the complex formation equilibrium [Mn(H2O)6]³⁺ + C3H2O4²⁻ ⇄ [Mn(C3H2O4)(H2O)4]⁺ + 2 H2O in aqueous medium (ligand, in any protonation state: malonate) was studied in r2SCAN-D4/SMD//B3LYP-D4 with no outer waters (remark: the same calculation in ωB97M-V/SMD missed its lab check; the method's mean absolute error on like measurements is 10.1 log units), where its log K for binding at 25 °C equals 35.9.
Within r2SCAN-D4/SMD//B3LYP-D4 with no outer waters, [VO(H2O)5]²⁺ + C6H4O2²⁻ = [VO(C6H4O2)(H2O)3] + 2 H2O (aqueous) (ligand, in any protonation state: catecholate) (remark: the same calculation in ωB97M-V/SMD missed its lab check; the method's mean absolute error on like measurements is 10.1 log units) is found to have a log K for binding at 25 °C of 41.2.
the aqueous equilibrium [Ag(C2H4NO2)(H2O)3] + C2H4NO2⁻ ⇌ [Ag(C2H4NO2)2]⁻ + 3 H2O (ligand, in any protonation state: glycinate) was studied in LC-ωPBE-D3(BJ)/SMD//B3LYP-D4 with no outer waters (remark: the same calculation in ωB97M-V/SMD missed its lab check; the method's mean absolute error on like measurements is 10.4 log units), where its log K for binding at 25 °C equals 10.6.
Within PBE0-D3(BJ)/SMD//B3LYP-D4 with no outer waters, the aqueous equilibrium [Cu(H2O)4]⁺ + C5H10NO2S⁻ ⇌ [Cu(C5H10NO2S)(H2O)2] + 2 H2O (ligand, in any protonation state: L-methioninate) (remark: the same calculation in ωB97M-V/SMD missed its lab check; the method's mean absolute error on like measurements is 10.0 log units) is found to have a log K for binding at 25 °C of 15.7.
the equilibrium [La(H2O)9]³⁺ + C10H12N2O8⁴⁻ ⇌ [La(C10H12N2O8)(H2O)3]⁻ + 6 H2O in aqueous solution (ligand, in any protonation state: ethylenediaminetetraacetate) was studied in r2SCAN-D4/SMD//B3LYP-D4 with 12 explicit outer waters (remark: the same calculation in ωB97M-V/SMD missed its lab check; the method's mean absolute error on like measurements is 2.9 log units), where its log K for binding at 25 °C equals 30.0.
Within LC-ωPBE-D3(BJ)/SMD//B3LYP-D4 with no outer waters, the complex formation equilibrium [Ce(H2O)8]³⁺ + C2H6O7P2²⁻ ⇄ [Ce(C2H6O7P2)(H2O)6]⁺ + 2 H2O in aqueous medium (ligand, in any protonation state: 1-hydroxyethane-1,1-diphosphonate) (remark: the same calculation in ωB97M-V/SMD missed its lab check; the method's mean absolute error on like measurements is 10.4 log units) is found to have a log K for binding at 25 °C of 16.0.
the aqueous equilibrium [Cu(NO3)2(H2O)2]⁻ + NO3⁻ ⇌ [Cu(NO3)3(H2O)]²⁻ + H2O (ligand, in any protonation state: nitrate) was studied in r2SCAN-D4/SMD//B3LYP-D4 with 12 explicit outer waters (remark: the same calculation in ωB97M-V/SMD missed its lab check; the method's mean absolute error on like measurements is 2.9 log units), where its log K for binding at 25 °C equals 0.8.
Within r2SCAN-D4/SMD//B3LYP-D4 with no outer waters, [Sc(H3SiO4)(H2O)5]²⁺ + H3SiO4⁻ = [Sc(H3SiO4)2(H2O)4]⁺ + H2O (aqueous) (ligand, in any protonation state: silicate) (remark: the same calculation in ωB97M-V/SMD missed its lab check; the method's mean absolute error on like measurements is 10.1 log units) is found to have a log K for binding at 25 °C of 16.0.
[Rh(H2O)6]3+ + C2H8N2 = [Rh(C2H8N2)(H2O)4]3+ + 2 H2O (aqueous) (ligand, in any protonation state: ethylenediamine) was studied in PBE0-D3(BJ)/SMD//B3LYP-D4 with no outer waters (remark: the same calculation in ωB97M-V/SMD missed its lab check; the method's mean absolute error on like measurements is 10.0 log units), where its log K for binding at 25 °C equals 35.1.
the aqueous equilibrium [Ce(C3H3O4)(OH)(H2O)6]²⁺ + C3H2O4²⁻ ⇌ [Ce(C3H2O4)2(H2O)4] + 3 H2O (ligand, in any protonation state: malonate) was studied in ωB97M-V/SMD//B3LYP-D4 with no outer waters (remark: this method missed its lab check; the method's mean absolute error on like measurements is 9.3 log units), where its log K for binding at 25 °C equals 20.5 and its ΔrG° at 25 °C equals -116.9 kJ/mol.
Within r2SCAN-D4/SMD//B3LYP-D4 with 12 explicit outer waters, the aqueous reaction [Sn(H2O)5]2+ + C10H12N2O84- ⇄ [Sn(C10H12N2O8)]2- + 5 H2O (ligand, in any protonation state: ethylenediaminetetraacetate) (remark: the same calculation in ωB97M-V/SMD missed its lab check; the method's mean absolute error on like measurements is 2.9 log units) is found to have a log K for binding at 25 °C of 31.1.
[Co(C3H4N2)(H2O)5]³⁺ + C3H4N2 ⇌ [Co(C3H4N2)2(H2O)4]³⁺ + H2O in water (ligand, in any protonation state: pyrazole) was studied in ωB97M-V/SMD//B3LYP-D4 with no outer waters (remark: this method missed its lab check; the method's mean absolute error on like measurements is 9.3 log units), where its log K for binding at 25 °C equals 7.3 and its ΔrG° at 25 °C equals -41.6 kJ/mol.
Within r2SCAN-D4/SMD//B3LYP-D4 with 12 explicit outer waters, the aqueous equilibrium [Co(H2O)6]²⁺ + C5H7NO4²⁻ ⇌ [Co(C5H7NO4)(H2O)3] + 3 H2O (ligand, in any protonation state: L-glutamate) (remark: the same calculation in ωB97M-V/SMD missed its lab check; the method's mean absolute error on like measurements is 2.9 log units) is found to have a log K for binding at 25 °C of 11.1.
the aqueous reaction [Ru(C6H4O2)2(H2O)2]⁻ + C6H4O2²⁻ → [Ru(C6H4O2)3]³⁻ + 2 H2O (ligand, in any protonation state: catecholate) was studied in PBE0-D3(BJ)/SMD//B3LYP-D4 with 12 explicit outer waters (remark: the same calculation in ωB97M-V/SMD missed its lab check; the method's mean absolute error on like measurements is 3.3 log units), where its log K for binding at 25 °C equals 5.8.
Within LC-ωPBE-D3(BJ)/SMD//B3LYP-D4 with no outer waters, the aqueous equilibrium [Ce(H2O)8]³⁺ + C3H6NO2⁻ ⇌ [Ce(C3H6NO2)(H2O)6]²⁺ + 2 H2O (ligand, in any protonation state: β-alaninate) (remark: the same calculation in ωB97M-V/SMD missed its lab check; the method's mean absolute error on like measurements is 10.4 log units) is found to have a log K for binding at 25 °C of 10.3.
Within ωB97M-V/SMD//B3LYP-D4 with 12 explicit outer waters plus a DLPNO-CCSD(T) correction found without them, the aqueous equilibrium [Pd(NO3)(H2O)3]⁺ + NO3⁻ ⇌ [Pd(NO3)2(H2O)2] + H2O (ligand, in any protonation state: nitrate) (remark: the same calculation in ωB97M-V/SMD missed its lab check; the method's mean absolute error on like measurements is 2.3 log units) is found to have a log K for binding at 25 °C of 2.8.
[Al(H2O)6]³⁺ + C6H15NO3 ⇌ [Al(C6H15NO3)(H2O)5]³⁺ + H2O in water (ligand, in any protonation state: triethanolamine) was studied in PBE0-D3(BJ)/SMD//B3LYP-D4 with 12 explicit outer waters (remark: the same calculation in ωB97M-V/SMD missed its lab check; the method's mean absolute error on like measurements is 3.3 log units), where its log K for binding at 25 °C equals 7.6.
Within r2SCAN-D4/SMD//B3LYP-D4 with no outer waters, the reaction [Zn(H2O)6]²⁺ + C6H15NO3 ⇌ [Zn(C6H15NO3)(H2O)2]²⁺ + 4 H2O in aqueous solution (ligand, in any protonation state: triethanolamine) (remark: the same calculation in ωB97M-V/SMD missed its lab check; the method's mean absolute error on like measurements is 10.1 log units) is found to have a log K for binding at 25 °C of 8.0.
[Fe(H2O)6]3+ + C6H18N4 = [Fe(C6H19N4)(OH)(H2O)2]3+ + 3 H2O (aqueous) (ligand, in any protonation state: triethylenetetramine) was studied in ωB97M-V/SMD//B3LYP-D4 with 12 explicit outer waters (remark: this method missed its lab check; the method's mean absolute error on like measurements is 2.5 log units), where its log K for binding at 25 °C equals 21.0 and its ΔrG° at 25 °C equals -120.1 kJ/mol.
Within PBE0-D3(BJ)/SMD//B3LYP-D4 with no outer waters, the reaction [Ga(NO3)2(H2O)4]⁺ + NO3⁻ ⇌ [Ga(NO3)3(H2O)3] + H2O in water (ligand, in any protonation state: nitrate) (remark: the same calculation in ωB97M-V/SMD missed its lab check; the method's mean absolute error on like measurements is 10.0 log units) is found to have a log K for binding at 25 °C of 1.2.
Within r2SCAN-D4/SMD//B3LYP-D4 with 12 explicit outer waters, the aqueous equilibrium [ScCl(H2O)5]²⁺ + Cl⁻ ⇌ [ScCl2(H2O)5]⁺ (remark: the same calculation in ωB97M-V/SMD missed its lab check; the method's mean absolute error on like measurements is 2.9 log units) is found to have a log K for binding at 25 °C of -1.3.
Within PBE0-D3(BJ)/SMD//B3LYP-D4 with 12 explicit outer waters, the aqueous equilibrium [V(H2O)6]³⁺ + C2H4NO2⁻ ⇌ [V(C2H5NO2)(OH)(H2O)4]²⁺ + H2O (ligand, in any protonation state: glycinate) (remark: the same calculation in ωB97M-V/SMD missed its lab check; the method's mean absolute error on like measurements is 3.3 log units) is found to have a log K for binding at 25 °C of 9.2.
Within ωB97M-V/SMD//B3LYP-D4 with 12 explicit outer waters plus a DLPNO-CCSD(T) correction found without them, the aqueous equilibrium [Rh(NH3)3(H2O)3]³⁺ + NH3 ⇌ [Rh(NH3)4(H2O)2]³⁺ + H2O (remark: the same calculation in ωB97M-V/SMD missed its lab check; the method's mean absolute error on like measurements is 2.3 log units) is found to have a log K for binding at 25 °C of 10.8.
Within ωB97M-V/SMD//B3LYP-D4 with no outer waters, [Bi(NH3)2(H2O)6]³⁺ + NH3 ⇌ [Bi(NH3)3(H2O)5]³⁺ + H2O in water (remark: this method missed its lab check; the method's mean absolute error on like measurements is 9.3 log units) is found to have a log K for binding at 25 °C of 4.1 and a ΔrG° at 25 °C of -23.2 kJ/mol.